Simulation summary

Crystal	Space group	Case	Method	Remark	Fermi contact term for ⁶⁹Ga [MHz]	Dipolar hyperfine coupling T(⁶⁹Ga) (A∥ = A_iso + 2T) [MHz]
monoclinic Ga2O3	-	Zn-on-Ga substitution, charge 0, spin 1/2, on the Ga site with 4 O at a mean 1.84 Å, about Cs symmetry, nucleus: Ga with 6 O at 1.94 to 2.09 Å, 3.71 Å from the atom with the most spin	PBEsol on HSE06 geometries	the isotropic part lacks core polarization	-7.20	0.05
ZnGaInO4	#10	Fe-on-Ga substitution, Ga and Zn ordered in rows, charge +1, spin 2, about Cs symmetry, nucleus: Ga with 5 O at 1.87 to 2.15 Å, 3.32 Å from the atom with the most spin, mean of 2 alike	DD-PBE0 on HSE06 geometries	the isotropic part lacks core polarization	7.64	0.89
3C-GaP	-	P monovacancy neighboring a Ga monovacancy, charge +1, spin 1/2, about Cs symmetry, nucleus: Ga with 4 P at 2.35 to 2.38 Å, 2.35 Å from the atom with the most spin	HSE	the isotropic part lacks core polarization	-52.6	-1.69
wurtzite GaN	-	Ga monovacancy neighboring a Ge-on-Ga substitution, charge +1, spin 3/2, about C1 symmetry, nucleus: Ga with 4 N at 1.92 to 1.97 Å, 5.18 Å from the atom with the most spin	r2SCAN on HSE06 geometries	the ground state is unsure; the isotropic part lacks core polarization; in a test radical the isotropic part was over 25% off the all-electron value	-38.0	-0.35
zinc-blende GaAs	-	interstitial N, charge 0, spin 1/2, about C2v symmetry, nucleus: Ga with 1 N at 1.92 Å and 3 As at 2.42 to 2.56 Å, 3.01 Å from the atom with the most spin, mean of 2 alike	r2SCAN on HSE06 geometries	the isotropic part lacks core polarization; in a test radical the isotropic part was over 25% off the all-electron value	155	5.81